Compound & Space group & System & measured & Method & Result \\
\hline
SnS$_{2}$ (tin(IV) sulfide) & I$\bar{4}$2d & (110) facet, film thickness 6.5 Å & bulk SnS2 (CdI2 type, P-3m1): smallest direct gap 2.88 eV (single crystal, forbidden direct transitions, optical absorption) & PBE0@PBE & calculated smallest direct gap 3.446 eV \\
VCoB2 & I-4m2 & (100) surface, 5.9 Å film & - & PBEsol & surface energy 4.09 J/m2 \\